DFT results

Compound  Method  Remark  Result
Sn0.0625Si0.9375/Ge0.25Si0.75 heterojunction (substrate: Ge0.25Si0.75(110))  HSE06+SOC  -  electron barrier from the first layer into the second 0.111 eV; hole barrier from the first layer into the second -0.00760 eV; theoretical first layer's gap 0.932 eV; theoretical second layer's gap 1.04 eV
NiSb (10-10) grown on BaCu2Se2 (001)  r2SCAN+rVV10  -  shortest distance across 2.41 Å
cubic spinel ZnGa2O4  an estimate of the branch point (r2SCAN)  -  height of the branch point above the valence-band top 3.40 eV
Lu–amorphous HfO2 interface  DFT-r2SCAN  a learned potential made the glass; this method failed a lab check: effective work function on HfO₂  effective work function 3.35 eV
R3c ZnSnO3(11-20) on P42/mnm MgF2(100)  r2SCAN+rVV10 with HSE06 band edges  -  valence offset (film less substrate) 2.62 eV; conduction offset (film less substrate) -3.86 eV
SrRuO3 (010) grown on CuBSe2 (101)  r2SCAN+rVV10  -  shortest distance across 1.91 Å; interface dipole 0.0280 eV
NbTa on amorphous Al2O3  r2SCAN with HSE06 band edges  a learned potential made the glass; doubtful  hole barrier 4.60 eV
Ni3P (110) grown on Cu (111)  r2SCAN+rVV10  -  work of separation 3.01 J/m²; shortest distance across 2.40 Å; contact potential -0.0727 eV